Simulation summary

DD-PBE0 on HSE06 geometries run on MgO [Fm-3m], Ga on Mg's site next to Li on Mg's site, charge -1, spin 1/2, about C2v symmetry, nucleus: Mg with 6 O at 2.07 to 2.14 Å, 4.09 Å from the atom with the most spin, mean of 2 alike (remark: this charge is never the stable one) finished: e²qQ/h for ²⁵Mg = -0.94 MHz, integrated spin magnetization in the atom's Voronoi volume = 0.008 electrons
r2SCAN on HSE06 geometries run on diamond (C), germanium on a lattice site complexed with magnesium on a lattice site, charge +1, spin 1/2, about Cs symmetry, nucleus: Mg with 9 C at 1.83 to 2.12 Å and 1 Ge at 2.25 Å, part of the defect, 1.86 Å from the atom with the most spin finished: e²qQ/h for ²⁵Mg = -11.1 MHz, integrated spin magnetization in the atom's Voronoi volume = 0.026 electrons
DFT-HSE06 run on baddeleyite (ZrO2), magnesium on the zirconium site complexed with titanium on the zirconium site, charge -1, spin 1/2, about C1 symmetry, nucleus: Mg with 6 O at 2.10 to 2.27 Å, part of the defect, 2.17 Å from the atom with the most spin (remark: this charge is never the stable one) finished: e²qQ/h for ²⁵Mg = -6.19 MHz, η_EFG = 0.64, integrated spin magnetization in the atom's Voronoi volume = -0.003 electrons, s-orbital spin population in the atom's PAW sphere = -0.001 electrons, site-projected net spin of p character (PAW sphere) = -0.001 electrons
DFT-HSE06 run on wurtzite AlN [P63mc], B on Al's site next to Mg on Al's site, charge +1, spin 1, about Cs symmetry, nucleus: Mg with 4 N at 1.99 to 2.35 Å, part of the defect, 2.88 Å from the atom with the most spin finished: e²qQ/h for ²⁵Mg = 23.3 MHz, η_EFG = 0.26, integrated spin magnetization in the atom's Voronoi volume = 0.021 electrons, s-orbital spin population in the atom's PAW sphere = -0.004 electrons, site-projected net spin of p character (PAW sphere) = 0.004 electrons, atomic d spin population ρ_d (PAW sphere) = 0.004 electrons
r2SCAN on HSE06 geometries run on low quartz (SiO2), magnesium on the silicon site complexed with sodium at an interstitial site, charge 0, spin 1/2, about C1 symmetry, nucleus: Mg with 4 O at 1.82 to 1.97 Å, part of the defect, 1.97 Å from the atom with the most spin (remark: the sign means little, as η is near 1) finished: e²qQ/h for ²⁵Mg = -19.4 MHz
PBEsol on HSE06 geometries run on 4H-SiC [P63mc], Cl on C's site next to Mg on Si's site, 4H polytype, charge 0, spin 1/2, on the hexagonal site of C and the quasi-cubic site of Si, about C1 symmetry, nucleus: Mg with 3 C at 2.02 to 2.03 Å and 1 Cl at 2.32 Å, part of the defect, 3.87 Å from the atom with the most spin finished: e²qQ/h for ²⁵Mg = 26.9 MHz, integrated spin magnetization in the atom's Voronoi volume = 0.002 electrons
DFT-HSE06 run on wurtzite GaN, cadmium on the gallium site complexed with magnesium on the gallium site, charge -1, spin 1/2, about Cs symmetry, nucleus: Mg with 4 N at 2.02 to 2.05 Å, part of the defect, 2.05 Å from the atom with the most spin finished: e²qQ/h for ²⁵Mg = 7.25 MHz, η_EFG = 0.34, integrated spin magnetization in the atom's Voronoi volume = 0.002 electrons, s-orbital spin population in the atom's PAW sphere = -0.002 electrons, atomic d spin population ρ_d (PAW sphere) = 0.002 electrons
DFT-HSE06 run on α-Al2O3, carbon on the aluminum site complexed with magnesium on the aluminum site, charge -1, spin 1/2, about C1 symmetry, nucleus: Mg with 6 O at 1.94 to 2.10 Å, part of the defect, 2.96 Å from the atom with the most spin finished: e²qQ/h for ²⁵Mg = 7.07 MHz, η_EFG = 0.46, integrated spin magnetization in the atom's Voronoi volume = 0.002 electrons